Calculated properties

Compound & Case & Functional & Remark & Result \\
\hline
N$_2$H$_4$/a-SiO$_2$ (dried surface, strained exposed Si, 1.4 free OH nm⁻²) & molecular adsorption, coverage 0.69 nm⁻² & r2SCAN+rVV10 & one small patch, and a learned potential made the glass; the surface is metastable, as it has a lower form & shortest adsorbate–surface N–Si distance 1.90 Å; maximum change in N–N bond length upon adsorption 0.030 Å; largest change in nitrogen-hydrogen bond length on adsorption 0.010 Å \\
HN(CH$_3$)$_2$/NiSi(111) with mixed Ni/Si termination & - & rev-vdW-DF2 & - & shortest N-Si distance (adsorbate N, surface Si) 1.98 Å; d_C–N of the adsorbed species 1.49 Å \\
atomic N adsorbed on Si-terminated C49-TiSi2(021) (axes a < c < b) & - & rev-vdW-DF2 & - & shortest N-Si distance (adsorbate N, surface Si) 1.73 Å; shortest N-Ti distance (adsorbate N, surface Ti) 2.24 Å \\
HNMe2 adsorbed on Si(100)-(2×1), with one F on each dimer atom & coverage 0.85 per nm², intact & r2SCAN+rVV10 & - & shortest adsorbate–surface N–Si distance 2.06 Å; largest change in carbon-nitrogen bond length on adsorption 0.034 Å; largest change in carbon-hydrogen bond length on adsorption -0.015 Å \\
SiCl$_2$N(CH$_3$)$_2$* on Si-terminated t-WSi$_2$(112) & - & rev-vdW-DF2 & - & shortest N-Si distance (adsorbate N, surface Si) 1.94 Å; shortest Si-W distance (adsorbate Si, surface W) 2.51 Å; shortest Si_ads–Si_surf distance 2.64 Å; d_C–N of the adsorbed species 1.49 Å; d_N–Si of the adsorbed species 1.92 Å; longest Si-Cl bond length in the adsorbate 2.13 Å \\
SiIN(CH$_3$)$_2$ surface species on a NbSi$_2$(10$\bar{1}$2) slab with silicon termination & - & rev-vdW-DF2 & - & shortest N-Si distance (adsorbate N, surface Si) 1.95 Å; shortest Si_ads–Si_surf distance 2.50 Å; shortest Si-Nb distance (adsorbate Si, surface Nb) 2.62 Å; d_C–N of the adsorbed species 1.48 Å; d_N–Si of the adsorbed species 1.93 Å; d_Si–I of the adsorbed species 2.55 Å \\
CH$_3$N surface species on a TaSi$_2$(10$\bar{1}$2) slab with silicon termination & - & rev-vdW-DF2 & - & shortest N-Si distance (adsorbate N, surface Si) 1.82 Å; shortest N-Ta distance (adsorbate N, surface Ta) 2.17 Å; d_C–H of the adsorbed species 1.10 Å; d_C–N of the adsorbed species 1.49 Å \\
HN(CH$_3$)$_2$ on Si-terminated h-MoSi$_2$(10$\bar{1}$1) & - & rev-vdW-DF2 & - & shortest N-Si distance (adsorbate N, surface Si) 2.04 Å; longest C-N bond length in the adsorbate 1.49 Å \\